[optB88-vdW] hcp Li (space group P6_3/mmc, #194), +1.2% equibiaxial strain in (11-20): electronic density of states near the Fermi level (within about 0.2 eV) = 0.488 states/eV per atom, avg. Fermi velocity vF = 7.977 10⁵ m/s, strain energy per atom = 0.489 meV per atom, mean in-plane stress σ∥ (positive = tensile) = 0.319 GPa